Within r²SCAN, Li2Si [I4/mmm, #139] is found to have an E_f of -0.1 eV/atom. perovskite BaZrS3 (element: Ba) was studied in r2SCAN, harmonic, where its lowest Γ-point optical phonon frequency (r2SCAN, negative if imaginary) equals 50 cm⁻¹, its highest Γ-point phonon frequency without LO-TO splitting (r2SCAN) equals 369 cm⁻¹, its lowest r2SCAN phonon frequency at zone-boundary points q = G/2 (negative if imaginary) equals 29 cm⁻¹, its largest imaginary phonon frequency (r2SCAN, given as negative, 0 if none) equals 0 cm⁻¹, its highest frequency in the r²SCAN phonon dispersion equals 377 cm⁻¹ and its centre of gravity of the r²SCAN vibrational density of states equals 184 cm⁻¹.